First-principles data

We ran ωB97M-V//ωB97X-D3(BJ) on the gas-phase silylation SiHCl3 + SiHCl3 → SiHCl2SiCl3 + HCl and found that its ratio of the Eckart tunneling-corrected to the uncorrected rate constant for the highest TS at 100 °C is 2.2, its ratio of the Eckart tunneling-corrected to the uncorrected rate constant for the highest TS at 200 °C is 1.6, its ratio of the Eckart tunneling-corrected to the uncorrected rate constant for the highest TS at 300 °C is 1.4 and its ratio of the Eckart tunneling-corrected to the uncorrected rate constant for the highest TS at 400 °C is 1.2.

We ran r2SCAN+rVV10 on the HF + bare wurtzite ZnO(101̄0) system (coverage 0.75 per nm², reacted: split into F (on Zn) and H (on O), 1 F-H bond opened) and found that its nonlocal dispersion contribution to the adsorption energy is -0.08 eV.